Computed values

Compound	Symmetry	experiment	Functional	Result
K$_2$NpSbSe$_4$	#10	-	HSE06	computed minimum direct band gap 1.66 eV
Hf2Al3Ge2	C2/m	-	r2SCAN	σ$_{abs}$/V for a small spherical nanoparticle in water at λ = 400–700 nm 8.7 μm²/μm³; σ$_{abs}$/V for a small spherical nanoparticle in water at λ = 700–1350 nm 3.6 μm²/μm³
SrLa$_5$Zn$_4$	#123	-	r2SCAN	single-crystal elastic constant C11 59.6 GPa; single-crystal elastic constant C12 22.9 GPa; single-crystal elastic constant C13 24.3 GPa; single-crystal elastic constant C33 44.7 GPa; single-crystal elastic constant C44 21.9 GPa; single-crystal elastic constant C66 25.3 GPa
ZnMnF6	R-3	saturation moment per atom 0.359 μB (LiSbF6 type, 4.2 K, magnetization vs 1/H)	r2SCAN+U	net magnetization 0.37 T
CaYPd$_4$	#216	-	r2SCAN	Fermi-level density of states 0.60 per eV per atom
C$_6$H$_{10}$CoN$_2$O$_8$	#15	-	r2SCAN+U+rVV10 shifted to the HSE06 gap	principal refractive index at 589 nm (axis inclined 32° to c) 1.51; index of refraction along b at a wavelength of 589 nm 1.84; real part of the refractive index at 589 nm with the electric field 53° off the a axis 1.85
La$_2$PdPt$_3$As$_4$	#115	-	HSE06	computed energy band gap 0.00 eV
Rb$_2$Zn$_3$F$_8$	#12	-	r2SCAN	r²SCAN energy gap without spin-orbit interaction 4.86 eV